DFT results

r²SCAN gives potassium lithium copper fluoride (K3LiCu2F9) in #164 a Cu–F nearest-neighbor distance of 1.91 angstrom, a Li–F nearest-neighbor distance of 2.05 angstrom and a K–F nearest-neighbor distance of 2.77 angstrom.
r²SCAN+rVV10 predicts that Nd4S3Br6 in #15 has a Nd–S nearest-neighbor distance of 2.78 angstrom and a Nd–Br nearest-neighbor distance of 2.97 angstrom.
r²SCAN predicts that Yb2MgReO6 in P21/c has a Re–O nearest-neighbor distance of 1.98 angstrom, a Mg–O nearest-neighbor distance of 2.06 angstrom and an Yb–O nearest-neighbor distance of 2.25 angstrom.
r²SCAN predicts that aluminium arsenate in #63 has an As–O nearest-neighbor distance of 1.65 angstrom and an Al–O nearest-neighbor distance of 1.82 angstrom.